First-principles data

monoclinic GaAlO3 in C2/m, Cr on Ga's site by r²SCAN with HSE06 band edges → number of unpaired electrons per defect of charge +3 0.00, number of unpaired electrons per defect of charge +2 1, number of unpaired electrons per defect of charge +1 2, number of unpaired electrons per defect of charge 0 3, number of unpaired electrons per defect of charge -1 4